First-principles data

## O5 Ti1 V2 (Cmcm, no. 63), (001) facet, 14.6 Å slab
r²SCAN+D3(BJ)-ATM results
ionization energy: 3.9 eV

## Ag3 Na1 Se4 Zr1 (P$\bar{4}$3m, no. 215)
HSE06 results
formation energy: -0.9 eV per atom

## La1 P1 Pd1 (P6$_3$/mmc, no. 194)
HSE06 results
density of states within about 0.2 eV of the Fermi level: 0.162 states/eV per atom

## Nb4W2Mo3 (P-3m1), (11-20) surface, 4.5 Å film
HSE06 results
work function: 4.5 eV

## As3 Ga1 In3 P1 (Cm, no. 8), (010) facet, 10.5 Å slab
HSEsol results
ionization energy: 5.4 eV

## Pt3Ag2 (I4/mmm), (101) surface, 8.3 Å film
optB88-vdW results
work function: 5.2 eV

## B1 Sc3 Tl1 (Pm$\bar{3}$m, no. 221), point defect V$_{\mathrm{Sc}}^{0}$, 35-atom supercell
HSE06 results
density of states within about 0.4 eV of the Fermi level: 0.619 states/eV per atom

## Bi1 Mg8 (I4/mmm, no. 139), (110) facet, 13.7 Å slab
HSEsol+SOC results
work function: 3.8 eV

## KRhSe2 (P-3m1), (10-10) surface, 13.2 Å film
HISS+SOC results
calculated band gap: 1.8 eV

## HgGa4Sb4Se (R3m), Zn substituting for Ga (site 4 of 4), 1 in 16
PBEsol results
substitution energy: 0.4 eV

## CaRuGa2 (Pnma), (010) surface, 10.2 Å film
PBEsol results
surface energy: 1.2 J/m²

## Hf1 Se6 Te2 Zr3 (P3m1, no. 156), point defect Bi$_{\mathrm{Se}}$ (site 2 of 6), 1 of 18 replaced
r2SCAN results
remark: doubtful: it includes the strain energy of another functional's geometry
substitution energy: 3.0 eV

## Nb2C (Pnma), (010) surface, 9.2 Å film
HSE06 results
work function: 3.2 eV

## Al1 Ga3 Zn3 (R$\bar{3}$, no. 148), point defect Zn$_{\mathrm{Ga}}^{0}$, 28-atom supercell, referenced to the pure elements
HSE06 results
remark: doubtful: it includes the strain energy of another functional's geometry
formation energy: 0.0 eV

## hexagonal vanadium disilicide
PBEsol+DMFT results
largest lasting moment of a d shell in the paramagnet: 0.229 μB
largest instantaneous moment of a d shell: 1.831 μB
mass enhancement of the quasiparticles: 1.217

## Ca1 Hg1 I2 (R$\bar{3}$m, no. 166), (11$\bar{2}$0) facet, 6.6 Å slab
HSE06 results
calculated smallest direct gap: 4.075 eV